DFT results

According to vdW-DF, IrPtAl2 [P4/mmm] has a density of states within about 0.2 eV of the Fermi level of 0.244 states/eV per atom and a mean Fermi velocity of 8.276 10⁵ m/s.

According to WC, a nanosheet of GaAsP2 (+1.5% uniaxial strain along the shortest lattice vector) (remark: doubtful) has an ionization energy of 5.64 eV.

According to optB88-vdW, InSb [P4/mmm] (remark: doubtful) has a mean Fermi velocity of 8.798 10⁵ m/s.

According to DFT-PBEsol, SnSiO4 [Cmmm] (+1.5% equibiaxial strain in (010), other strain components zero) has a static dielectric constant of 13.8.

According to DFT-r2SCAN, Ta3W2C5 [Immm] (biaxial ε∥ = +1%, (001) plane) has a density of states within about 0.2 eV of the Fermi level of 0.397 states/eV per atom.

At the PBE+D3(BJ) level, B4N3Sb [Imm2] shows a density of 3.220 g/cm³, a mean distance to the nearest neighbour of 1.493 Å, a lattice constant a of 2.654 Å, a lattice constant b of 12.91 Å, a lattice constant c of 6.233 Å and a mean distance from the Sb site to its 3 nearest neighbours of 2.289 Å.

According to DFT-PBE, HfTiN2 [Pmmn] has a formation energy of -1.59 eV/atom.

At the DFT-PBEsol level, MgHgZn6S8 [P3m1] shows a density of 4.458 g/cm³, a mean distance to the nearest neighbour of 2.344 Å, a lattice constant a of 3.846 Å, a lattice constant c of 25.41 Å and a mean distance from the Mg site to its 4 nearest neighbours of 2.406 Å.

At the DFT-PBEsol level, Ti3Pt [Pm-3n] (uniaxial strain ∥ [111]: +3%) shows a density of states within about 0.2 eV of the Fermi level of 1.232 states/eV per atom.

According to PET-OMat-S (machine-learned potential), Ga2AsSb [P-4m2] (same cell size and shape as In2AsSb) has a lowest optical phonon at the zone centre (negative if imaginary) of 68.15 cm⁻¹.

At the DFT-PBEsol level, MgZn4S3Se2 [R3m] (biaxial ε∥ = -1.6%, (0001) plane) shows a volume of 20.7 Å³/atom.

According to GFN1-xTB (tight binding), In5P2As2Sb [Imm2] (biaxial ε∥ = -3%, (001) plane) has a volume of 27.9 Å³/atom.

According to DFT-PBEsol, SrBa2F6 [P-3m1] has a bulk modulus of 64 GPa.

At the DFT (LDA) level, Mo6NiTe8 [R-3] (remark: doubtful: it includes the strain energy of another functional's geometry) shows a formation energy of -0.06 eV/atom.

At the DFT-r2SCAN level, HfZr5N6 [C2/m] shows a density of states within about 0.4 eV of the Fermi level of 0.295 states/eV per atom.

According to DFT-PBE, antiperovskite Mn3AlN [Pm-3m] has a net magnetic moment of 0.57 μB/atom.